Q: What does rev-vdW-DF2 give for an ordered monolayer of the thiol C11H25NS (R-SH → RS* + ½ H2, R = 11-aminoundecyl) on clean RuAl(110) surface (remark: this kind of calculation missed its lab check; r2SCAN+rVV10's magnetism here may be an artefact)?
A: The packing density with the lowest energy per molecule among 3.19, 3.99 and 5.32 is 3.99 molecules/nm².

Q: What does r²SCAN+rVV10 on rev-vdW-DF2 geometries give for an ordered monolayer of the sulfonic acid C10H5F17O3S (R-SO3H → RSO3* + ½ H2, R = 1H,1H,2H,2H-perfluorodecyl) on clean platinum (111) surface (remark: this kind of calculation missed its lab check; at one density or more, includes a rearrangement of the surface)?
A: The packing density with the lowest energy per molecule among 2.5, 3 and 3.75 is 3.75 molecules/nm².